LDA run on D019 Fe3Ga, uniaxial strain ∥ [0001]: -1% finished: calculated band gap = 0.0 eV
HSE06+D3(BJ) run on S2 Se4 Ta1 Te2 W3 in P3m1, ordered P3m1 structure with 8% unlike-atom pairs finished: calculated band gap = 0.0 eV
HSE06+D3 run on C6H17PN2O5 in P-1 finished: calculated band gap = 6.5 eV
mTASK run on C2H6Zn in P21/c, at 3 GPa finished: calculated band gap = 6.2 eV
HSE06+D3 run on Ga3AlTeSe3 in P3m1, +1.5% biaxial strain in the (0001) plane finished: calculated band gap = 1.1 eV
LDA run on Mo2 Nb1 Se4 Te2 in P-6m2 finished: calculated band gap = 0.0 eV
HSE06 run on As1 Au2 Se1 in R-3m, keeping the Au2SbSe lattice finished: calculated band gap = 0.0 eV
LDA run on Mg2GeO4 in Cmc21 finished: calculated band gap = 3.5 eV; vs experiment: Mg2GeO4 (spinel, Fd-3m): optical gap = 5.1 eV (film, spectroscopic ellipsometry)
HSE06+D3 run on Sb1 Sc1 Se3 in P2_1/m, biaxially strained by +1.6% in the (001) plane finished: calculated band gap = 1.2 eV
SCAN0 run on Ac2 Br2 Si1 in P-3m1 finished: calculated band gap = 1.7 eV
B3PW91 run on ordered In0.75Al0.25P0.5Sb0.5 in P3m1, biaxially strained by +0.5% in the (10-10) plane (remark: doubtful) finished: calculated band gap = 0.6 eV
MS1 run on Cu3 Ge1 in Pm-3m, shear strain of +0.75% between the [001] and [110] directions finished: calculated band gap = 0.0 eV
HSE06 run on ordered In0.25Al0.75As0.125P0.125Sb0.75 in Cm, biaxially strained by -1.5% in the (001) plane finished: calculated band gap = 0.7 eV
LDA+SOC run on Mo3 Se3 Ta1 Te5 in P3m1 finished: calculated band gap = 0.0 eV
HSE06 run on Sr2La2ZnW2O12 in R-3 finished: calculated band gap = 4.8 eV
HSE06 run on Ga1 In2 Mg3 Sr3 in P-62m, keeping the Ca3Mg3In2Ga lattice finished: calculated band gap = 0.0 eV
HSE06 run on C2 Ta1 W1 in Imm2 finished: calculated band gap = 0.0 eV
HSE06 run on CuPt-ordered In0.5Ga0.5P, ordered R3m structure with 50% unlike-atom pairs finished: calculated band gap = 1.5 eV; vs experiment: In0.5Ga0.5P (CuPt-ordered, R3m): band gap = 1.85 eV (298 K, ordered alloy, smallest gap observed)
PBEsol run on ZnHg4Se2Te3 in I-4m2, +0.5% biaxial strain in the (001) plane finished: calculated band gap = 0.0 eV
LDA run on Ag1 Pd4 in R-3m, uniaxial strain ∥ [11-20]: +2% finished: calculated band gap = 0.0 eV
PBEsol run on As5 B2 Ga2 In1 in Imm2 finished: calculated band gap = 0.0 eV
TPSS run on Cu1 Mo1 O4 in C2/c (remark: doubtful: the gap is so narrow that the bands may be crossed or inverted) finished: calculated band gap = 0.1 eV
r²SCAN run on Mg2ZrCu in Cmcm finished: calculated band gap = 0.0 eV
r2SCAN+rVV10 run on Lu2O in P-3m1 finished: calculated band gap = 0.0 eV
HSE03+SOC run on Nb2 Ni1 Pt1 in Pmm2, pressurized to 2 GPa finished: calculated band gap = 0.0 eV
HSE06 run on Zr4GaSi in I422, at 1.5 GPa finished: calculated band gap = 0.0 eV
LDA run on Ag2 Ca1 Si2 in I4/mmm, biaxially strained by +2.4% in the (100) plane finished: calculated band gap = 0.0 eV
r2SCAN+SOC run on Ag1 W1 in Pm-3m, pressurized to 9 GPa finished: calculated band gap = 0.0 eV
LDA+U+SOC run on Sc2Ir3PdSi4 in P-4m2 finished: calculated band gap = 0.0 eV
WC run on Cu2ZnIn2S5 in Cm finished: calculated band gap = 0.2 eV
r²SCAN run on In3Ga2Bi5 in P4/mmm finished: calculated band gap = 0.0 eV
PBEsol+D3(BJ) run on ordered GaAs0.2Sb0.8 in I-4, biaxially strained by +1.5% in the (110) plane finished: calculated band gap = 0.0 eV; vs experiment: unstrained GaAs0.2Sb0.8 (alloy, F-43m): band gap = 0.68 eV (polycrystal, 300 K, optical)